formula	symmetry	theory	result
K<sub>7</sub>SrY<sub>2</sub>B<sub>15</sub>O<sub>30</sub>	R32	r2SCAN	m<sub>h</sub> (∥ ab) 4.5 m₀; effective hole mass along the crystallographic c axis 4.9 m₀
Sr2SeCl2	R-3m	r²SCAN+rVV10	m<sub>h</sub> (∥ ab) 1.4 m₀
Y<sub>2</sub>(CN<sub>2</sub>)NBr	Cmmm	r2SCAN	effective hole mass along the crystallographic c axis 0.65 m₀; b-axis hole effective mass 3.5 m₀; m<sub>h</sub>* along a 4.0 m₀
K<sub>2</sub>Mn<sub>3</sub>S<sub>4</sub>	P2/c	r2SCAN	b-axis hole effective mass 1.4 m₀; hole effective mass m<sub>h</sub>* at 4° from [001] 5.4 m₀; effective mass of holes at 4° to the bc-plane normal 39 m₀
MgFeGe2O6	P21/c	r²SCAN+U	effective hole mass along the crystallographic c axis 16 m₀
CrP5O15	P21/m	r²SCAN+U+rVV10	[10−1] hole mass 3.2 m₀; effective mass of holes at 27° to the bc-plane normal 26 m₀
PaVO<sub>5</sub>	C2/c	r2SCAN	effective hole mass along the crystallographic c axis 1.1 m₀; hole effective mass perpendicular to the bc plane 8.7 m₀; b-axis hole effective mass 10 m₀
C<sub>8</sub>H<sub>3</sub>ClO<sub>3</sub>	P-1	r²SCAN+rVV10	hole mass 2° off the a-axis 1.7 m₀; hole effective mass m<sub>h</sub>* at 8° from [010] 25 m₀
monoclinic Li<sub>2</sub>SnO<sub>3</sub>	-	r2SCAN	effective hole mass along the crystallographic c axis 2.0 m₀; hole effective mass perpendicular to the bc plane 3.9 m₀; b-axis hole effective mass 4.4 m₀
SrCaMg<sub>2</sub>Cl<sub>8</sub>	P2/m	r²SCAN+rVV10	m<sub>h</sub>* (11° from c*) 2.2 m₀; b-axis hole effective mass 5.9 m₀; hole mass 11° off the a-axis 11 m₀
Ba<sub>3</sub>SrRe<sub>2</sub>N<sub>6</sub>	P-3m1	r2SCAN	m<sub>h</sub> (∥ ab) 3.3 m₀; effective hole mass along the crystallographic c axis 0.96 m₀
ZnWO3F2	Cmcm	r2SCAN	m<sub>h</sub>* along a 3.5 m₀; effective hole mass along the crystallographic c axis 4.3 m₀; b-axis hole effective mass 6.9 m₀
Tl<sub>3</sub>DyBi<sub>2</sub>S<sub>6</sub>	C2/m	r²SCAN+rVV10	hole effective mass m<sub>h</sub>* at 7° from [001] 0.61 m₀; effective mass of holes at 7° to the bc-plane normal 0.97 m₀; b-axis hole effective mass 1.1 m₀
Sr2(Se2O5)(SeO3)	P-1	r2SCAN	hole mass 4° off [11−1] 5.7 m₀; hole mass 8° off [011] 11 m₀; effective mass of holes at 20° to the bc-plane normal 32 m₀
NaScMo2O8	P-3m1	r2SCAN	m<sub>h</sub> (∥ ab) 2.7 m₀; effective hole mass along the crystallographic c axis 18 m₀
BiMnPaO<sub>6</sub>	P312	r²SCAN+U	m<sub>h</sub> (∥ ab) 1.8 m₀; effective hole mass along the crystallographic c axis 1.1 m₀